First-principles data

the protonolysis reaction IrF6(g) + HCl(g) → IrClF5(g) + HF(g) was studied in ωB97X-D3(BJ), where its r_Ir–Cl (new bond in product 1) equals 2.19 Å, its BO_Mayer(Ir–Cl) of the new bond in product 1 equals 1.17, its Hirshfeld charge q(Ir) in the first product equals 0.78 e, its r_H–F (new bond in product 2) equals 0.93 Å and its H–F Mayer bond order in the second product (new bond) equals 0.97. An In atom (neighbours O at 2.02, 2.06, 2.07 and 2.09 Å; nearest metal Zn at 3.16 Å; 2.63 Å from the defect) at an O vacancy (charge +1; the missing O was bonded to 2 In and 2 Zn; nearest metals In at 1.8 Å, Zn at 2.3 Å, Zn at 2.6 Å, In at 2.6 Å and Zn at 3.3 Å) in In-Zn-O in the amorphous phase (In:Zn at. ratio 2:1) was studied in HSE06 on r2SCAN geometries (remark: not checked against measurements; a learned potential made the glass; it may ionize in a larger cell; this method's Ga and In couplings were 30 to 70% too small in two measured radicals; the isotropic part lacks core polarization; this form is never the stable one in HSE06), where its ¹¹⁵In isotropic hyperfine coupling constant equals -22.2 MHz, its principal value of A(¹¹⁵In) with the smallest magnitude equals -20.1 MHz, its principal value of A(¹¹⁵In) with the second-largest magnitude equals -22.0 MHz and its ¹¹⁵In hyperfine coupling tensor principal component (largest in magnitude) equals -24.5 MHz. Within hybrid DFT (HSE06), Au on Si's site next to N on Si's site in diamond cubic Si (Fd-3m) (charge -1, spin 1/2, about Cs symmetry, nucleus: Si with 3 Si at 2.31 to 2.34 Å and 1 Au at 2.36 Å, 2.36 Å from the atom with the most spin) is found to have a N↑ − N↓ in the atom's Voronoi cell of 0.009 electrons, a l = 0 projected spin population in the atom's PAW sphere of -0.003 electrons, a p-orbital spin population in the atom's PAW sphere of -0.005 electrons and a d-orbital spin population in the atom's PAW sphere of 0.005 electrons. gaseous C2H5⁺ (singlet, cation of: ethyl radical) was studied in ωB97X-D3(BJ), where its q_Hirshfeld(CH2 group) equals 0.40 e and its q_Hirshfeld(CH3 group) equals 0.60 e. Within DFT (r2SCAN), interstitial H near SiO2 on the (0001) and (000-1) faces of 4H-SiC (4.6 Å into the 4H-SiC from interface 1, the Si face, (0001), of 4H-SiC against SiO2, bonded to 1 C + 1 Si at charge +1, bonded to 3 Si at charge -1) (remark: one site in one model; shallow levels aren't counted; its depth differs with its charge) is found to have an equilibrium defect charge at EF − EV = 0, referenced to the 4H-SiC valence band of 1 e and a stable charge q for a Fermi energy at the 4H-SiC conduction-band edge of -1 e. Within PBEsol on r2SCAN geometries, Fe on Al's site at the antiphase boundary on (110) in RhAl (Pm-3m) (with a shift of 1/2[1-11], after sliding sideways from the ideal structure) (remark: not checked against measurements) is found to have a segregation energy at the site closest to the fault plane (negative = bound) of 0.068 eV. the polar o-phase of HfO2 (Pca2₁) ((101) film at -1% in-plane biaxial strain, single-domain switching, cross-plane oxygen motion through Pbcm) was studied in DFT (r2SCAN) (remark: the same calculation in r2SCAN+rVV10 missed its lab check; real films switch at far lower fields), where its intrinsic coercive field for forward switching, from the steepest slope of the energy path equals 17.8 MV/cm and its Ec,int from the path's maximum slope, backward direction equals 17.8 MV/cm. Substitutional C on the W site (C_W) in O3W (No. 14) (chemical potentials referenced to the elemental phases) was studied in rev-vdW-DF2 with HSE06 band edges (remark: not checked against measurements), where its formation energy (EF = Eg/2) equals 7.24 eV and its stable charge state q at midgap EF equals 2 e. Within LAK on r2SCAN geometries, an In atom (bonded to 5 O at 2.05 to 2.38 Å) in InGaZnO4 (amorphous, low density, 5.53 g/cm³) (quenched, defect-free, sample ID 3) (remark: such values missed their lab check, which had only other elements; a learned potential made the glass) is found to have a quadrupole coupling constant C_Q of ¹¹⁵In of 149 MHz. SiH3OH on Mo(110) was studied in optB88-vdW//rev-vdW-DF2 (remark: the same calculation in rev-vdW-DF2 missed its lab check; some starts fell apart, so it may be short-lived), where its surface binding energy of the adsorbate, Eb (negative if bound) equals -2.40 eV and its formation energy (gas-phase references: H2O, SiH4, H2) equals -3.08 eV. W replacing one Rh atom at a depth of 3.3 Å in Si-terminated RhSi(011) (MnP structure) (lattice parameters b < a < c) was studied in rev-vdW-DF2 (remark: this method missed its lab check on pure metals), where its E_f(W_Rh) with respect to solid W and Rh equals 2.41 eV. Within r2SCAN+rVV10, TiO2:Ge (α-PbO2 structure, 1 Ge_Ti in the 16-f.u. cell) (cell and ions fully relaxed at 0 GPa, C2) (remark: not checked against measurements; the α-PbO2-type cell's phonons weren't tested) is found to have a shortest cell length of 4.524 Å, a median cell edge length of 4.878 Å, a maximum lattice parameter of 5.483 Å, a cell volume divided by the number of formula units of 30.25 Å^3 and a greatest distance of any atom from its ideal site of 0.07 Å. An O atom (neighbours Ga at 1.85 Å (which has 4 O), Ga at 1.88 Å (5 O), Ga at 2.12 Å (6 O); 2.18 Å from the defect) at an O vacancy (charge +1; the missing O was bonded to 4 Ga; nearest metals Ga at 1.7 Å, Ga at 2.1 Å, Ga at 2.2 Å, Ga at 2.3 Å and Ga at 3.3 Å) in amorphous form of Ga2O3 was studied in HSE06 on r2SCAN geometries (remark: not checked against measurements; a learned potential made the glass; this form is never the stable one in HSE06), where its ¹⁷O isotropic hyperfine coupling constant equals -72.4 MHz, its ¹⁷O hyperfine principal value (smallest in magnitude) equals -60.1 MHz, its oxygen-17 principal hyperfine parameter A of intermediate magnitude equals -60.9 MHz and its principal value of A(¹⁷O) with the largest magnitude equals -96.1 MHz. Within harmonic transition-state theory on RPBE//rev-vdW-DF2, the reaction SiClI* → SiCl* + I* on Si-terminated C54-TiSi2(111) is found to have a log10 of the forward rate constant in s⁻¹ at 200 °C of 6.9, a log10 of the forward rate constant in s⁻¹ at 300 °C of 7.9, a log10 of the forward rate constant in s⁻¹ at 400 °C of 8.6 and a log10 of the reverse rate coefficient in s⁻¹ per surface site at 300 °C, for unit coverages of the reacting species of 7.6. I substituting for one Al atom at a depth of 2.9 Å in Al-terminated NiAl(100) was studied in rev-vdW-DF2, where its z(I) − z(top atoms of clean surface) equals -2.83 Å, its shift of I from its lattice site equals 0.02 Å, its nearest-neighbor I–Ni distance equals 2.59 Å, its nearest-neighbor I–Al distance equals 2.96 Å, its Bader charge on I equals -0.33 e and its largest atomic displacement in the host lattice equals 0.30 Å. the elementary step CH2CH* + * → CH2C* + H* on Ru(10-15) was studied in r2SCAN+rVV10//rev-vdW-DF2 (remark: not checked against measurements), where its energy of reaction with all species adsorbed separately equals -0.69 eV. the reaction Al(N(CH3)2)(EtCp)* → Al(N(CH3)2)* + (EtCp)* on Al/Co-terminated CoAl(110) was studied in r2SCAN+rVV10//rev-vdW-DF2 (remark: the same calculation in rev-vdW-DF2 missed its lab check; the program warned about an electronic state; the slab's lower magnetic state isn't used), where its ETS − EIS, with the adsorbed reactant as initial state equals 0.61 eV. Within DFT (r2SCAN), an Ga atom dissolved interstitially in amorphous In2O3 (charge q = +3, average of all cells) (remark: a learned potential made the glass) is found to have a Q_Bader(Ga) at the initial minimum of the migration path of 1.92 e, a net spin moment at the initial site of the migration path of 0 μ_B, a distance from Ga to its nearest atom at the start of migration of 1.86 Å and an initial-state strain energy of the glass matrix for migration of 4.97 eV. Within B3LYP-D4/C-PCM, the intermediate in the aqueous cleavage of the Si-Cl bond of SiH(SiH3)2-Cl (a cluster model of silicon after a halogen's etch) by water (helped by HF) (3 further explicit waters, etchant at 1 mol/L, associative path; at this point: adduct) is found to have a length of the Si–Cl bond to the leaving group of 2.456 Å, a Si–O distance to the incoming group of 1.935 Å and a new bond–leaving group bond angle of 176 deg. a 4-atom Rh cluster on α-cristobalite SiO2(101) with 2.4 OSiMe3 and 2.4 OH per nm² (unreacted with the surface) was studied in rev-vdW-DF2 (remark: the same calculation in r2SCAN+rVV10 missed its lab check; may include a change of the surface itself; an atom lies within the surface; rests on an intact structure that is metastable against reacting with the surface; the flat form isn't level), where its energy of the heaped or upright form less the flat-lying form equals -0.69 eV. Within HISS, a vacancy of O next to interstitial H in wurtzite ZnO (P63mc) (net spin 0 μB at charge +3 and 1 μB at charge +2, in a metastable form at charge +3) (remark: one charge is never the lowest (negative U); the pair isn't bound at some charges; one vibration describes it poorly; such values missed their lab check) is found to have a Huang-Rhys parameter for charge state +3, from the relaxed geometry of charge state +2 of 84, a ħΩ (charge +3, +3/+2 configuration coordinate) of 14 meV, a ħΩ (charge +2, +3/+2 configuration coordinate) of 17 meV and an emission linewidth at 0 K for hole capture by the +2 charge state of 0.41 eV. Within r2SCAN+rVV10, tetragonal (P42/nmc) ZrO2 with La on 12.5% of the cation sites and Nb on 12.5% of the cation sites (stress-free, one quasi-random Zr24La4Nb4O64 cell) is found to have a volume per cation site of 34.99 Å^3. A H interstitial defect (H_i) in Os (No. 194) (1 bar H2 atmosphere, in the absence of compound formation) was studied in r2SCAN+rVV10 on rescaled r2SCAN geometries, where its log10 of the equilibrium concentration of dissolved H in atoms per host atom at 100 °C equals -15.3, its log10 of the equilibrium concentration of dissolved H in atoms per host atom at 400 °C equals -10.0 and its log10 of the equilibrium concentration of dissolved H in atoms per host atom at 800 °C equals -7.5. Within DFT (PBEsol), SrZrO3 in the hexagonal 4H structure (fully relaxed) (remark: not checked against measurements; the 4H hexagonal cell's phonons weren't tested) is found to have a relative phase energy E − E(perovskite) of 592.2 meV per formula unit.